First-principles data

gaseous BCl2(hmds)⁺, doublet, cation of: (bis(trimethylsilyl)amino)dichloroborane by ωB97X-D3(BJ) => B-Cl distance (center to ligand) 1.725 Å, B-N distance 1.460 Å, Cl-B-Cl angle 124 degrees, Cl-B-N angle 118 degrees